Computed values

Q: What does PBEsol give for a slab model of the (100) surface of Au₃Sn₄ (roughly 8 angstroms thick, using the ordered phase's crystallographic axes, outermost tin atoms replaced by germanium) (remark: doubtful)?
A: The electronic density of states near the Fermi level (within about 0.2 eV) is 0.341 states/eV per atom.

Task: estimate the PBEsol result for Zr incorporated on the Sc sublattice (Zr_Sc) (site 2 of 2) in rhombohedral Y₂Sc₂GaN₅ in #160 (site fraction 1/6).
Answer: substitutional energy -0.4 eV

Task: estimate the PET-OMat-S (machine-learned potential) result for a neutral Pt monovacancy (V_Pt) (8-fold site) in monoclinic La₂Pt₆Pd₂P in #8 (vs. pure elements, 33 atoms/cell).
Answer: ΔEf 1.8 eV

Task: estimate the optB88-vdW result for Te substituting for Sb (site 5 of 5) in In2Al6As3Sb5 in R3m (1 in 15) (remark: doubtful: it includes the strain energy of another functional's geometry).
Answer: substitutional energy 0.3 eV